DFT results

[optPBE-vdW] ordered CaAl₁.₅Ga₂.₅ [Amm2], biaxially strained by +3% in the (010) plane: mean density of states in a window of roughly ±0.2 eV centred on EF = 0.248 states/eV per atom, ⟨σ∥⟩ (tension positive) = 2.811 GPa
[AM05] ZnAuAlTe₄ (zinc gold aluminum telluride) [I4̄]: mean density of states in a window of roughly ±0.2 eV centred on EF = 0.788 states/eV per atom
[TM] La₄PSbAs₂ [Cmmm], biaxially strained by -0.75% in the (001) plane: mean density of states in a window of roughly ±0.2 eV centred on EF = 0.107 states/eV per atom
[HSE06] Tl₂PBi [I4̄2d], +3% shear, axes [001] and [110]: mean density of states in a window of roughly ±0.2 eV centred on EF = 0.046 states/eV per atom
[r2SCAN-L] B4N2PSb [Cm], -1% biaxial strain in the (100) plane: mean density of states in a window of roughly ±0.2 eV centred on EF = 0.125 states/eV per atom
[LAK] W-Pt compound W₂Pt₃ [P3m1], 12 GPa: mean density of states in a window of roughly ±0.2 eV centred on EF = 0.725 states/eV per atom
[r2SCAN] Ag4TeS5 [I4/m], at 7.5 GPa: mean density of states in a window of roughly ±0.2 eV centred on EF = 0.434 states/eV per atom
[rev-vdW-DF2] LuNi3Si2 [P6/mmm], +1% biaxial strain in the (0001) plane: mean density of states in a window of roughly ±0.2 eV centred on EF = 0.653 states/eV per atom
[PBEsol+SOC] FePd6Ir [P4/mmm]: mean density of states in a window of roughly ±0.2 eV centred on EF = 1.214 states/eV per atom, largest on-site spin moment = 3.226 Bohr magnetons, maximum absolute m_orb over all atomic sites = 0.030 Bohr magnetons
[SOGGA11] Ti-Sn compound Ti₅Sn [Cmmm] (remark: doubtful: the average over energy may be far from the value at the Fermi level itself, and can even change the other way): mean density of states in a window of roughly ±0.2 eV centred on EF = 1.286 states/eV per atom
[TM] Sn₂MoS₄Se₂ [C2/m]: mean density of states in a window of roughly ±0.2 eV centred on EF = 0.285 states/eV per atom, near-EF spin polarization = 43.33 %, largest on-site spin moment = 1.430 Bohr magnetons
[LDA] A15 Mo3Si [Pm-3n], -4.5% uniaxial strain along [001] (remark: doubtful): mean density of states in a window of roughly ±0.2 eV centred on EF = 0.497 states/eV per atom
[LDA] Sc-Ir-Ag-Zn compound Sc₄IrAg₂Zn [R3̄m], 4 GPa: mean density of states in a window of roughly ±0.2 eV centred on EF = 0.728 states/eV per atom
[rev-vdW-DF2] ReMo₂S₄Se₂ [Cm], 4 GPa: mean density of states in a window of roughly ±0.2 eV centred on EF = 0.510 states/eV per atom
[PBEsol] SrAlBr6 [Fm-3m]: mean density of states in a window of roughly ±0.2 eV centred on EF = 1.087 states/eV per atom
[PBEsol] monoclinic BiBaO₃ [C2/m]: mean density of states in a window of roughly ±0.2 eV centred on EF = 0.056 states/eV per atom
[HSE06] Fe-Ni compound FeNi₃ [I4/mmm], fixed FePd₃ cell: mean density of states in a window of roughly ±0.2 eV centred on EF = 0.334 states/eV per atom, near-EF spin polarization = -28.42 %, largest on-site spin moment = 3.584 Bohr magnetons; vs lab value: unstrained Fe0.25Ni0.75 (Pm-3m): ordered moment = 3.1 μB (single crystal, for Fe, 300 K, atomically ordered, neutron scattering)
[TASK] rock-salt GaTe: mean density of states in a window of roughly ±0.2 eV centred on EF = 0.349 states/eV per atom, average vF = 12.59 10⁵ m/s
[r2SCAN] Co7Sn [Fm-3m], on the lattice of Pd7Sn: mean density of states in a window of roughly ±0.2 eV centred on EF = 1.056 states/eV per atom, near-EF spin polarization = -73.63 %, largest on-site spin moment = 1.999 Bohr magnetons
[v2-sregTM] Cu-Au-Sn compound CuAuSn₈ [C222], biaxially strained by +1.6% in the (010) plane: mean density of states in a window of roughly ±0.2 eV centred on EF = 0.467 states/eV per atom
[GFN1-xTB (tight binding)] 1T-NbS2 [P-3m1], -1.2% uniaxial strain along [1-100]: mean density of states in a window of roughly ±0.2 eV centred on EF = 1.083 states/eV per atom, average vF = 2.161 10⁵ m/s, strain energy = 0.555 meV atom⁻¹, uniaxial stress (+ tensile, − compressive) = -1.160 GPa
[r2SCAN] V-Sn compound VSn [P6/mmm], biaxially strained by +2% in the (101̄0) plane: mean density of states in a window of roughly ±0.2 eV centred on EF = 0.789 states/eV per atom, strain energy = 11.16 meV atom⁻¹, ⟨σ∥⟩ (tension positive) = 4.429 GPa
[PBEsol] Zr-Au-Al compound Zr₂AuAl [I4/mmm]: mean density of states in a window of roughly ±0.2 eV centred on EF = 0.954 states/eV per atom, average vF = 4.003 10⁵ m/s
[OFR2] rutile WO2 [P42/mnm], at 1.5 GPa: mean density of states in a window of roughly ±0.2 eV centred on EF = 0.294 states/eV per atom